Compound & Symmetry & System & Method & Remark & Result \\
\hline
HfSiO4 & I41/amd & antisite Si on the Hf sublattice, spin state with total moment 1 μB for defect charge +1 and 0 μB for defect charge 0 & HSE06 & the same atoms are lower as another defect; such energies were too low in their lab check & photon energy of vertical emission on electron capture at charge +1, if radiative 5.36 eV; vertical hole photoionization energy of the defect in charge state +1 1.88 eV \\
HfO2 & Pca21 & C on O's site next to Si on Hf's site, charge -1, spin 1/2, on the O site with 4 Hf at a mean 2.18 Å, about C1 symmetry, nucleus: Hf with 6 O at 2.05 to 2.29 Å and 1 C at 2.42 Å, 2.42 Å from the atom with the most spin & r2SCAN on HSE06 geometries & this charge is never the stable one; the electron may be partly the host's own & spin-up minus spin-down electron count in the atom's Voronoi cell 0.005 electrons \\
CuCl* → Cu* + Cl* on θ-CuAl2(001) terminated by Al, Cu-precovered at 5.5 per nm² & - & in-plane cell area 1.46 nm² & RPBE//rev-vdW-DF2 & the surface itself rearranges; an adsorbed state may be short-lived; the layer has a lower arrangement that the search missed; the layer rearranges into a lower form than its reference; a lower path, on which other bonds change too, may exist & reverse activation energy relative to the separately adsorbed products 0.57 eV \\
wz-GaN:Li,Ti with 8.33% Li and 16.7% Ti as percentages of all cation sites & - & 0 GPa, one Ga36Ti8Li4N48 quasirandom supercell, lowest of the unconstrained ferroelectric switching paths found, 48 formula units & r2SCAN+rVV10 & not checked against measurements & ferroelectric switching energy barrier 81.1 meV per formula unit \\